Computed values

An H atom (neighbours In at 1.78 Å (which has 3 O), In at 2.12 Å (5 O); nearest O at 2.61 and 2.70 Å) at an O vacancy with one H 2.3 Å away (charge 0; as H on metal; the missing O was bonded to 4 In; the metals nearest to the vacant site are In at 1.9 Å, In at 2.3 Å, In at 2.6 Å, In at 2.8 Å and In at 3.5 Å) in amorphous In-Ga-Zn-O (In:Ga:Zn = 2:1:1) was studied in HSE06 on r²SCAN geometries (remark: not checked against measurements; a learned potential made the glass; this form is never the stable one in HSE06), where its ¹H a<sub>iso</sub> equals 36.4 MHz, its principal hyperfine parameter A<sub>ii</sub> of ¹H (smallest in magnitude) equals 34.4 MHz, its middle eigenvalue of the ¹H hyperfine matrix (ordered by magnitude) equals 34.7 MHz and its ¹H HFCC (largest-magnitude principal component) equals 40.0 MHz.
Within LAK on r²SCAN geometries, an H atom (neighbours Zn at 1.80 Å (which has 4 O), In at 1.97 Å (5 O), In at 2.34 Å (5 O); nearest O at 2.27 and 2.35 Å) at an O vacancy holding one H (charge 0; as H on metal; the missing O was bonded to 1 In, 2 Ga and 1 Zn; nearest metals Ga at 1.8 Å, In at 1.9 Å, Zn at 2.6 Å, Ga at 2.6 Å and In at 3.6 Å) in amorphous In-Ga-Zn-O (In:Ga:Zn = 1:2:1) (remark: not checked against measurements; a learned potential made the glass; this form is never the stable one in HSE06) is found to have a ¹H a<sub>iso</sub> of 102 MHz, a principal hyperfine parameter A<sub>ii</sub> of ¹H (smallest in magnitude) of 99.0 MHz, a middle eigenvalue of the ¹H hyperfine matrix (ordered by magnitude) of 99.0 MHz and a ¹H HFCC (largest-magnitude principal component) of 107 MHz.
Within r²SCAN, an H atom (neighbours In at 1.80 Å (which has 4 O), In at 2.33 Å (5 O); nearest O at 2.49 and 2.53 Å) at an O vacancy holding one H (charge 0; as H on metal; the missing O was bonded to 1 In and 2 Ga; nearest metals Ga at 1.7 Å, In at 1.9 Å, Ga at 2.3 Å, Ga at 3.3 Å and In at 3.4 Å) in amorphous indium gallium oxide with an atomic In:Ga ratio of 1:5 (remark: not checked against measurements; a learned potential made the glass; this form is never the stable one in HSE06) is found to have a ¹H a<sub>iso</sub> of 285 MHz, a principal hyperfine parameter A<sub>ii</sub> of ¹H (smallest in magnitude) of 282 MHz, a middle eigenvalue of the ¹H hyperfine matrix (ordered by magnitude) of 283 MHz and a ¹H HFCC (largest-magnitude principal component) of 289 MHz.
An H atom (neighbours Zn at 1.65 Å (which has 2 O), Zn at 1.79 Å (3 O); nearest O at 2.67 and 2.68 Å) at an O vacancy holding one H (charge 0; as H on metal; the missing O was bonded to 1 Ga and 3 Zn; nearest metals Zn at 1.6 Å, Ga at 1.9 Å, Zn at 2.3 Å, Zn at 2.3 Å and Ga at 3.2 Å) in amorphous gallium zinc oxide with an atomic Ga:Zn ratio of 1:5 was studied in LAK on r²SCAN geometries (remark: not checked against measurements; a learned potential made the glass; it may ionize in a larger cell; this form is never the stable one in HSE06), where its ¹H a<sub>iso</sub> equals 206 MHz, its principal hyperfine parameter A<sub>ii</sub> of ¹H (smallest in magnitude) equals 201 MHz, its middle eigenvalue of the ¹H hyperfine matrix (ordered by magnitude) equals 203 MHz and its ¹H HFCC (largest-magnitude principal component) equals 213 MHz.
An H that isn't a hydroxyl's at an O vacancy holding one H (charge 0; with one electron trapped on metals) in amorphous phase of InGaZnO<sub>4</sub> (3 K/ps quench) was studied in LAK on r²SCAN geometries (remark: not checked against measurements; a learned potential made the glass; such forms are almost never the stable ones; most sites may ionize in a larger cell; some sites aren't minima in HSE06; some sites have a separate and much higher structure than the next lower charge's), where its mean value of the isotropic ¹H hyperfine parameter over 13 sites equals 75 MHz, its lowest isotropic hyperfine constant of ¹H across 13 sites equals 6.0 MHz, its maximum isotropic ¹H hyperfine coupling constant over 13 sites equals 187 MHz, its 1σ dispersion in the isotropic part of the ¹H hyperfine tensor over 13 sites equals 59 MHz, its ¹H isotropic hfc, mean over 3 sites where it bonds to 1 In and 1 Ga equals 52 MHz and its ¹H isotropic hfc, mean over 3 sites where it bonds to 1 In and 1 Zn equals 100 MHz.
An H atom (neighbours Ga at 1.82 Å (which has 4 O), Ga at 1.85 Å (5 O); nearest O at 2.64 and 2.69 Å) at an O vacancy holding one H (charge 0; as H on metal; the missing O was bonded to 2 Ga; nearest metals Ga at 1.7 Å, Ga at 2.1 Å, Ga at 2.7 Å, Zn at 2.8 Å and Zn at 3.1 Å) in amorphous In-Ga-Zn oxide (In:Ga:Zn = 1:4:1) was studied in LAK on r²SCAN geometries (remark: not checked against measurements; a learned potential made the glass; it may ionize in a larger cell; this form is never the stable one in HSE06), where its ¹H a<sub>iso</sub> equals 123 MHz, its principal hyperfine parameter A<sub>ii</sub> of ¹H (smallest in magnitude) equals 116 MHz, its middle eigenvalue of the ¹H hyperfine matrix (ordered by magnitude) equals 116 MHz and its ¹H HFCC (largest-magnitude principal component) equals 137 MHz.